{"compound": "interstitial Hf in amorphous Ta₅₀C₂₅N₂₅", "system": "relaxed from the largest voids, mean over sites", "method": "r2SCAN meta-GGA", "remark": "this method missed its lab check; a learned potential made the glass; some hops end in hardly any well; single hops understate the barrier to diffusion", "lowest single-hop migration barrier [eV]": 2.59, "solution energy at the easiest hop's saddle against bulk Hf [eV]": 1.57}
{"compound": "CH3C(CH)N adsorbed on Co/Si-terminated CoSi2(110)", "method": "rev-vdW-DF2", "net Bader charge of the adsorbate [e]": -1.86, "work function shift on adsorption at 1 adsorbate per 1.21 nm² [eV]": -0.51, "maximum harmonic vibrational wavenumber of the adsorbate [cm⁻¹]": 3033}
{"compound": "sphalerite-type ZnS(110) with a 2:1 mix of molecular and dissociated (SH + H) H₂S, totaling one molecule per surface Zn", "system": "band of the S-H stretch of hydrogen-bonded SH2 bonded to Zn (the lower in wavenumber of 2 such; one mode per cell) at the reacting site before the step S-H* + HfCl4 → S-HfCl3* + HCl, 1.2 nm² cell", "method": "GGA-PBEsol", "remark": "not checked against measurements; rough, from few k-points", "IR intensity per cell summed over both in-plane directions [km/mol]": 4900}
{"compound": "non-crystalline In-Zn oxide of metal composition In:Zn = 2:1", "system": "O atom (bonded to 3 In and 1 Zn at 2.10 to 2.22 Å), defect-free, quenched sample 3", "method": "HSE06 on r2SCAN geometries", "remark": "such values missed their lab check; a learned potential made the glass", "electric quadrupole coupling constant C_Q of the O-17 nucleus [MHz]": -2.55}
{"compound": "4H-SiC", "system": "Mg-N pair (Mg_Si–N_C), 4H polytype, charge 0, spin 1/2, on the hexagonal site of C and the quasi-cubic site of Si, about C1 symmetry, nucleus: Si with 4 C at 1.85 to 1.88 Å, 1.85 Å from the atom with the most spin, mean of 2 alike", "method": "HSE06 hybrid DFT", "remark": "the isotropic part lacks core polarization", "²⁹Si HFC Axx (principal value of smallest magnitude) [MHz]": 26.2, "intermediate-magnitude principal value of the ²⁹Si hyperfine tensor [MHz]": 27.7, "largest-magnitude principal value of the ²⁹Si hyperfine tensor [MHz]": 28.9}
{"compound": "(2×2)-O/Ru(0001) (0.25 ML, hcp hollow)", "system": "C atom (bonded to 2 H, C and Si) of intact adsorbed (3-aminopropyl)triethoxysilane, coverage 0.57 per nm²", "method": "r2SCAN ΔSCF on r2SCAN+rVV10 geometries", "remark": "not checked against measurements", "core-level C 1s binding-energy shift (relative to C bonded to 2 H, C and Si in gaseous APTES, after adding the adsorbate-free surface's work function) [eV]": 0.55, "initial-state part of the C 1s shift (relative to C bonded to 2 H, C and Si in gaseous APTES, after adding the adsorbate-free surface's work function) [eV]": 2.08, "final-state (screening) part of the C 1s shift (relative to C bonded to 2 H, C and Si in gaseous APTES, after adding the adsorbate-free surface's work function) [eV]": -1.53}
{"compound": "zincblende BN", "system": "Be-Mg pair (Be_B–Mg_B), charge -1, spin 1/2, about Cs symmetry, nucleus: Mg with 4 N at 1.82 to 1.85 Å, part of the defect, 1.85 Å from the atom with the most spin", "method": "DD-PBE0 on HSE06 geometries", "remark": "the isotropic part lacks core polarization", "isotropic HFCC of magnesium-25 [MHz]": 0.78, "anisotropic ²⁵Mg hyperfine coupling constant b (A∥ = a + 2b) [MHz]": -4.03}
{"compound": "RuSi", "space_group": "Pm-3m, cubic", "system": "in shear on (112) along [11-1], other stresses relaxed", "method": "r2SCAN meta-GGA", "true shear stress at a shear strain of 1.4% [GPa]": 1.80, "true shear stress at a shear strain of 3.5% [GPa]": 4.65, "true shear stress at a shear strain of 7% [GPa]": 9.34, "true shear stress at a shear strain of 10.5% [GPa]": 13.5}
{"compound": "Ta₄N₅", "space_group": "I4/m, tetragonal", "system": "In incorporated on the N sublattice, the lowest of the inequivalent sites", "method": "optB86b-vdW on r2SCAN geometries", "remark": "not checked against measurements", "In impurity formation energy, referenced to bulk In and N₂ [eV]": 6.18}
{"compound": "SiH2(NHtBu)2 adsorbed on bare Cu2O(111)", "system": "coverage 0.81 per nm², reacted: split into SiC8H21N2 (on Cu and O) and OH (with O from the surface, unbound), 1 Si-H bond opened", "method": "r2SCAN+rVV10", "remark": "not checked against measurements; other products may be lower", "ΔE_ads, reactive, from the gas phase (exothermic < 0) [eV]": -3.07}
{"compound": "dissociation of adsorbed SiCl₃OCH(CH₃)₂ into adsorbed CH₃CH(CH₃)O and SiCl₃ on Si/Ti-terminated C54-TiSi₂(131) (axis setting a < b < c)", "method": "harmonic transition-state theory on rev-vdW-DF2", "remark": "this method missed its lab check on barriers; the path may rise further; a lower path, on which other bonds change too, may exist; only an estimate, as no saddle converged; further bonds break past the saddle", "log10(k1/s⁻¹), forward step, T = 200 °C": 2.6, "log10(k1/s⁻¹), forward step, T = 300 °C": 4.1, "log10(k1/s⁻¹), forward step, T = 400 °C": 5.3, "log10 of the reverse reaction rate per site in s⁻¹ at unit coverages and 300 °C": -13.0, "log10 γ at 300 °C, γ = reaction probability per gas-surface collision": -3.8}
{"compound": "Pt(MeCp)Me3 adsorbed on bare In0.5Ga0.5As(110)", "system": "coverage 0.69 per nm², intact", "method": "HSE06-D3//r2SCAN+rVV10", "remark": "the same calculation in r2SCAN+rVV10 missed its lab check; partly dissociated, with a bond stretched by over 18%; the alloy is an ordered stand-in", "adsorption energy, negative when adsorption is favourable [eV]": -1.28}
{"compound": "B- and P-doped silica glass with B:P:Si = 3:2:14 (simulated as Si₂₈B₆P₄O₇₅)", "system": "reaction Si-O + HCl → Si-Cl + H-O of one molecule with one Si-O bond, at one 1.6 Å bond picked as typical, with the attacked Si bonded to 4 O, and the leaving O to 2 Si at an angle of 138° to the bond", "method": "r2SCAN on r2SCAN+rVV10 geometries", "remark": "not checked against measurements; the glass is a bond-switching model", "insertion energy of the intact molecule from the gas phase to a site beside the bond in the empty glass [eV]": -0.16}
{"compound": "the reaction Al(N(CH3)2)I* → AlI* + N(CH3)2* on Al/Cu-terminated θ-CuAl2(101)", "method": "optB88-vdW//rev-vdW-DF2", "remark": "this method puts whole depositions too far uphill", "energy change of the surface reaction, each species adsorbed on its own [eV]": 0.24}
{"compound": "RuO₂", "space_group": "P4₂/mnm, tetragonal", "system": "interstitial C, another low site, C next to 3 O, host Ru displaced off the lattice sites, 1.12 Å from the nearest ideal Ru site", "method": "r2SCAN+rVV10 on rescaled r2SCAN geometries", "remark": "not checked against measurements; run without spin, though r2SCAN would give the crystal moments", "ΔE without ZPE vs. the lowest-energy r2SCAN site (C next to 4 O) [eV]": -0.01}
{"compound": "Ge(001)-(2×1) with no spectator adsorbates around the reaction site", "system": "reaction CH2* → CH* + H* (decomposition of an adsorbed fragment; the group's H moves to a surface Ge atom that is bonded to its site) bridging neighbouring atoms of two dimers in one row (Ge and Ge), 2.56 nm² cell", "method": "rev-vdW-DF2//r2SCAN+rVV10", "remark": "not checked against measurements; other bonds change too; the surface rearranged as it relaxed", "ΔE_rxn [eV]": 0.72}